{"compound": "the reaction CH2CH(CH)O* → CH2CH(C)O* + H* on Mo(321)", "method": "optB88-vdW//rev-vdW-DF2", "remark": "the same calculation in rev-vdW-DF2 missed its lab check", "activation energy (Ea) relative to the adsorbed reactant state [eV]": 0.40}
{"compound": "the reaction cyclo[CH(O)CHCHCHCHCH]* → C6H6* + O* on Ru(10-15)", "method": "RPBE//rev-vdW-DF2", "activation energy (Ea) relative to the adsorbed reactant state [eV]": 0.48}